Computed values

Task: estimate the scalar-relativistic r2SCAN result for an isolated pair of neutral Ca and Ti atoms (lowest electronic state found).
Answer: energy of the highest occupied orbital at an internuclear distance of 1.8 Å -3.00 eV, energy of the highest occupied orbital at an internuclear distance of 2 Å -3.23 eV, energy of the highest occupied orbital at an internuclear distance of 2.2 Å -3.24 eV and energy of the highest occupied orbital at an internuclear distance of 2.4 Å -3.08 eV